DFT results

## Ba$_{2}$PtPdGa$_{6}$ [R-3m]
MACE-MPA-0 (machine-learned potential) results
formation energy: -0.55 eV/atom

## YIr$_{3}$ [C2/m]
DFT-HSE06 results
remark: doubtful: it includes the strain energy of another functional's geometry
formation energy: -0.65 eV/atom

## TiSTe [R-3m], sheet, 1 layer
PET-OMAD-S (machine-learned potential) results
remark: doubtful: it includes the strain energy of another functional's geometry
formation energy: -1.04 eV/atom

## TaSn$_{3}$Te$_{5}$SSe$_{2}$ [Pm]
r2SCAN+rVV10 results
formation energy: -0.34 eV/atom

## HfPtPd2 [I4/mmm]
rev-vdW-DF2 results
remark: doubtful: it includes the strain energy of another functional's geometry
formation energy: -0.91 eV/atom

## Ti$_{4}$Rh$_{5}$Al [P4/mmm]
DFT-HSE06 results
remark: doubtful: it includes the strain energy of another functional's geometry
formation energy: -1.01 eV/atom

## Cu2HgSiSeTe3 [Cm]
OFR2 results
remark: doubtful: it includes the strain energy of another functional's geometry
formation energy: -0.16 eV/atom

## TaW7 [Pm-3]
rev-vdW-DF2 results
remark: doubtful: it includes the strain energy of another functional's geometry
formation energy: 0.11 eV/atom

## RbTlIn2ICl3 [Pm]
DFT-PBEsol results
formation energy: -1.03 eV/atom

## ZrTi$_{5}$O$_{8}$ [Cmmm]
DFT-PBEsol results
formation energy: -2.93 eV/atom

## Sc3Zn2Ga [P-3m1]
DFT-HSE06 results
remark: doubtful: it includes the strain energy of another functional's geometry
formation energy: -0.51 eV/atom

## Gd$_{2}$CoAl$_{4}$Ge$_{2}$ [I4/mmm]
DFT-r2SCAN results
formation energy: -0.66 eV/atom

## GdPdSn [P-62m]
DFT-HSE06 results
formation energy: -1.05 eV/atom

## Ba$_{4}$GeBr$_{4}$ [C2/m]
DFT-HSE06 results
formation energy: -1.88 eV/atom

## Na$_{5}$InS$_{4}$ [P2$_{1}$/m]
DFT (LDA) results
remark: doubtful: it includes the strain energy of another functional's geometry
formation energy: -1.15 eV/atom

## Ta$_{2}$WSn [Ama2]
r2SCAN-L results
formation energy: 0.04 eV/atom